Simulation summary

Formula	Symmetry	System	Functional	avg. NN distance r_NN [Å]	Mean bond length between the P site and its 4 nearest neighbours [Å]
orthorhombic ordered InP0.75Sb0.25	No. 25	fixed In4As3Sb cell	DFT (r2SCAN)	2.659	2.648